r2SCAN meta-GGA predicts that a neutral B-on-As antisite in Ga2AlBAs4 in P-42m (64-atom cell) has a calculated largest Eg near the Fermi energy of 0.686 eV and a calculated energy separation between the highest filled and lowest empty states of 0.000 eV.

rVV10 gives a neutral H interstitial in Hf2S3Se in P21/m (24-atom cell) a calculated largest Eg near the Fermi energy of 0.578 eV and a calculated energy separation between the highest filled and lowest empty states of 0.000 eV.